crystal & case & theory & result \\
\hline
the gas-phase oxidative addition Ru(CO)3 + PH3 → RuH(PH2)(CO)3 & - & ωB97X-D3(BJ) & P···H separation in the product after cleavage of this bond 3.12 Å; Mayer bond order between the formerly bonded P and H atoms in the product 0.03; d(Ru–P) of the new bond in the product 2.31 Å; Mayer bond order (MBO) of the newly formed Ru–P bond in the product 1.02; d(Ru–H) of the new bond in the product 1.55 Å; Mayer bond order (MBO) of the newly formed Ru–H bond in the product 0.88 \\
transition state of the gas-phase oxidative addition Pt(CH3)2(cod) + PH3 → PtH(CH3)2(PH2)(cod) & singlet path; cod: 1,5-cyclooctadiene & ωB97X-D3(BJ) & length of the breaking P–H bond 1.67 Å; Mayer bond order of the breaking P–H bond 0.54; d(Pt–P) of the forming bond 2.49 Å; Mayer bond order of the forming Pt-P bond 0.53; d(Pt–H) of the forming bond 1.70 Å; Mayer bond order of the forming Pt-H bond 0.42 \\